RPBE//r²SCAN+rVV10 predicts that the reaction O-H* + ZnEt2 → O-ZnEt* + C2H6 (first ligand exchange) on Si0.5Ge0.5(100), with OH on each dimer's Si and H on its Ge, on alternate sides of the row (1.22 nm² cell) (remark: not checked against measurements; one random arrangement of the alloy) has an adsorption energy before reaction (negative if bound) of 0.33 eV, a reaction energy (from the separated reactants to the separated products) of -0.98 eV, a reaction energy (from the separated reactants to the adsorbed products, before desorption) of -0.82 eV and a desorption energy of the gaseous product of -0.16 eV.
r²SCAN ΔSCF on r²SCAN+rVV10 geometries predicts that an N atom (in C4H11NSi; bonded to 2 C and Si, and to Ru of the surface) of reacted SiH3(NEt2) (split into C4H11NSi (on O and Ru) and 2 × H (on Ru)) on Ru(0001), with a quarter layer of O in hcp hollows (2×2) (coverage 0.99 per nm²) (remark: not checked against measurements; other products may be lower) has a core-level N 1s binding-energy shift (relative to N bonded to 2 C and Si in gaseous SiH3(NEt2), after adding the adsorbate-free surface's work function) of -0.22 eV, an initial-state part of the N 1s shift (relative to N bonded to 2 C and Si in gaseous SiH3(NEt2), after adding the adsorbate-free surface's work function) of 2.50 eV and a final-state (screening) part of the N 1s shift (relative to N bonded to 2 C and Si in gaseous SiH3(NEt2), after adding the adsorbate-free surface's work function) of -2.72 eV.
ωB97M-V/C-PCM//B3LYP-D4 gives the aqueous cleavage of the Ti-N bond of Ti(OOH)(OH)2-NHTi(OH)3 (a cluster model of titanium nitride in peroxide) by H2O2 (keeping its O-O bond) (3 further explicit waters, etchant at 1 mol/L, a path on which the metal first binds the new group) (remark: this method missed its lab check; the change with temperature is unreliable; the vibrations don't confirm a saddle; the metal has fewer neighbors than in many solids, so may react far more easily than its film; the metal may hold too few waters; ωB97M-V's barriers on metals are below measured ones; forms with a further bridge, which can be much lower, were left out) a log10 of the Eyring rate per bond in s⁻¹ (80 °C, 1 mol/L of etchant) of 4.7.
DFT (r2SCAN) predicts that an O atom (bonded to 3 Ga and 1 Zn; 2.70 Å from the defect) at interstitial H (charge +1; as a hydroxyl; nearest metals Ga at 2.4 Å, Zn at 2.6 Å, Zn at 2.6 Å, Ga at 2.8 Å and Zn at 3.1 Å) in amorphous 1:3:6 indium-gallium-zinc oxide (remark: such values missed their lab check; a learned potential made the glass) has a quadrupole coupling C_Q of ¹⁷O of 3.03 MHz and a field-gradient asymmetry η of 0.30.
DFT (r2SCAN) gives Si in bcc Ta at the Σ = 3 symmetric tilt boundary, GB plane (111), rotation axis [1-10] (substituting for Ta 2.5 Å from the boundary plane, one solute atom per 0.76 nm²) (remark: this method missed its lab check) a segregation energy from a substitutional site in bulk Ta (negative if bound) of -1.12 eV.
r²SCAN+rVV10 predicts that the reaction As-Se + H2 → As-H + H-Se of one molecule with one As-Se bond in amorphous As2Se3 network (at one 2.52 Å bond picked for a low product, with the attacked As bonded to 3 Se, and the leaving Se to 2 As at an angle of 87° to the bond) (remark: this method missed its lab check on reaction energies; a learned potential made the glass) has a reaction energy (from the free gas and the empty glass, negative if favourable) of 0.13 eV.
HSE06 ΔSCF on r²SCAN geometries gives a Zn atom (with a share of the trapped electrons; neighbours O at 1.98, 2.01 and 2.08 Å; nearest metal In at 2.68 Å; 1.86 Å from the defect) at an O vacancy holding one H (charge -1; as H on metal; the missing O was bonded to 1 In and 3 Zn; nearest metals Zn at 1.9 Å, Zn at 2.0 Å, Zn at 2.1 Å, In at 2.2 Å and Zn at 3.1 Å) in amorphous In-Zn-O with In:Zn = 1:3 (remark: not checked against measurements; a learned potential made the glass; it may ionize in a larger cell; metals trap two of the electrons, and in HSE06 such forms are almost never as stable as charge +1; without the cell's charged background, about 0.2 eV higher per unit of positive charge) a core-level Zn 2p binding-energy shift (relative to its element's mean in the defect-free film) of -0.30 eV.
G0W0@ωB97X-D3(BJ)//ωB97X-D3(BJ) predicts that gaseous WO(NH2) (name: amidooxotungsten) (remark: not checked against measurements) has a binding energy of occupied level 7 (counted from the highest, with levels of like energy grouped) of 12.0 eV, a binding energy of occupied level 8 (counted from the highest, with levels of like energy grouped) of 12.4 eV, a binding energy of occupied level 9 (counted from the highest, with levels of like energy grouped) of 12.5 eV, a binding energy of occupied level 10 (counted from the highest, with levels of like energy grouped) of 14.8 eV, a binding energy of occupied level 11 (counted from the highest, with levels of like energy grouped) of 17.1 eV and a binding energy of occupied level 12 (counted from the highest, with levels of like energy grouped) of 26.6 eV.
harmonic transition-state theory on r²SCAN+rVV10//rev-vdW-DF2 predicts that the reaction Ir(hfac)(CO)2* → Ir(hfac)(CO)* + CO* on Ir(100) (hfac: hexafluoroacetylacetonate) (remark: the same calculation in rev-vdW-DF2 missed its lab check on barriers; a bond is so stretched that an adsorbate may be little more than its pieces; the barrier may be too low, as DFT didn't follow the whole path; it probably has a faster way to split) has a log10 of the backward rate constant in s⁻¹ (300 °C, per site at unit coverages) of 2.7.
B3LYP-D4/C-PCM gives aqueous Si-Si bond cleavage of Si(OH)2-Si by water with NH3 assisting, ten-atom silicon cage capped with H, edge site, as on the (100) face (cluster model) (3 further explicit waters, etchant at 1 mol/L, associative path) (remark: this method missed its lab check) a Gibbs energy rise at 25 °C (between the two points that set ωB97M-V's barrier) of 65.3 kJ/mol.
DFT (PBEsol) gives an ordered alloy with La on 1 of 16 Cu sites in Cu [Fm-3m, cubic] (neutral Cu15La cell of symmetry Im-3m, in tension along [110], other stresses relaxed) (remark: not checked against measurements; earlier instabilities weren't tested) an ideal tensile strength (first peak of the true stress) of 1.81 GPa, an engineering tensile strain at the peak stress of 5.0 % and a change in the ideal tensile strength from the pure host's of -68.2 %.
r²SCAN on HSE06 geometries gives Zn on the Zr site (Zn(Zr)) in monoclinic ZrO2 [P21/c, monoclinic] (charge -1, spin 1/2, about C1 symmetry, nucleus: O with 1 Zn at 2.00 Å and 2 Zr at 2.02 to 2.08 Å, 2.72 Å from the atom with the most spin) (remark: this charge is never the stable one; in a test radical the isotropic part was over 25% off the all-electron value) an isotropic ¹⁷O hyperfine coupling a of -11.6 MHz and an axial ¹⁷O hyperfine coupling b (A∥ = a + 2b) of -7.02 MHz.
HSE06 on r²SCAN geometries gives an additional W atom dissolved in a-SiC:H (42% H) (mean over cells' lowest sites) (remark: not checked against measurements; the glass is a bond-switching model; an electronic state is unsure) a transition level above valence band (+2/+1) of 0.18 eV and a transition level above valence band (+1/0) of 0.97 eV.
RPBE//rev-vdW-DF2 gives the reaction HI* → H* + I* on Si-terminated Mo3Si(110) precovered with 6.7 I per nm² (1.35 nm² cell) (remark: it binds differently on the clean surface) an energy of the transition state less that on the clean surface, both relative to the gas of 0.85 eV.
PBEsol on rescaled RPBE geometries predicts that P at an interstitial site (P(i)) in Co [Fm-3m, cubic] (ferromagnetic, most stable site, P taken from PH3 with release of H2) (remark: not checked against measurements) has a solution energy (without zero-point energy) of 1.19 eV and a solution energy (with zero-point energy from RPBE) of 1.03 eV.
HSE06 on r²SCAN geometries predicts that a Ga atom (bonded to 5 O; 3.17 Å from the defect) at interstitial H (charge +1; as a hydroxyl; nearest metals Ga at 2.4 Å, Ga at 2.5 Å, Zn at 2.9 Å, In at 3.1 Å and Ga at 3.2 Å) in amorphous 1:2:1 indium-gallium-zinc oxide (remark: such values missed their lab check; a learned potential made the glass) has a quadrupole coupling C_Q of ⁷¹Ga of -22.6 MHz.